tetragonal As1 B2 N1 (P-4m2), +1% (001) biaxial strain; GFN1-xTB (tight binding); lowest optical phonon at the zone centre (negative if imaginary) 300.9 cm⁻¹
ThOHBr (R-3m); HSE06+D3(BJ); theoretical smallest direct gap 5.061 eV; hole mass (harmonic mean over directions) 0.709 m_e; shear modulus (Hill average) 35.59 GPa; Young's modulus (Hill average) 87.97 GPa; elastic constant C11 189.1 GPa; elastic constant C12 44.94 GPa
CaAg3Al2 (Cmmm); PET-OMAD-S (machine-learned potential); bulk modulus 78 GPa
orthorhombic Al2 As1 In2 N3 (Pmm2); HSE06; energy of formation -0.39 eV/atom
orthorhombic Ca1 Li2 Rb2 Se4 Zn1 (C222); r²SCAN; static permittivity 9.9
tetragonal Ag1 Be1 Cu1 Ge1 Se4 (I-4); PBEsol; shear modulus (Hill average) 24.62 GPa; Young's modulus (Hill average) 65.80 GPa; highest zone-centre vibration of the computed cell 485.9 cm⁻¹; energy of mixing from BeCu2GeSe4 and BeAg2GeSe4 in the I-42m structure 10.65 meV/atom; Poisson's ratio (Hill average) 0.336; longitudinal speed of sound in a polycrystal 4.239 km/s
tetragonal K2 Mg1 Pb1 Te4 (I-42m); vdW-DF2; volume 38.3 Å³/atom
monoclinic Ag2 As1 Li1 Se2 Te2 (C2); PET-OMAD-S (machine-learned potential); energy of formation -0.15 eV/atom
inverse Heusler Mn2FeAl (F-43m); r²SCAN (remark: doubtful); energy of formation -0.04 eV/atom
trigonal Ca1 Ga2 Li2 Sc1 (P-3m1), +3% (0001) biaxial strain; r²SCAN; strain normal to the (0001) plane -1.350 %
rhombohedral Ga1 In3 S3 Se3 (R3); PBEsol; volume 22.6 Å³/atom
cubic Mo1 Nb1 Rh1 Ta1 (F-43m); PBEsol; phonon-limited resistivity at 300 K 36.8 μΩ cm
trigonal Al2 Ba1 Ga2 O8 Sr1 (P-3); rMS-RPBEl (remark: doubtful); hole mass (harmonic mean over directions) 2.522 m_e
cubic K1 Rb1 S1 (F-43m); TASK; mean electron mass 0.44 m_e
rhombohedral C1 Ge1 V2 (R-3m); HSE06; energy of formation -0.49 eV/atom
orthorhombic Ga1 Pt1 Sc1 Y1 (Amm2); PET-OMAD-S (machine-learned potential) (remark: without LO-TO splitting); top optical phonon 233 cm-1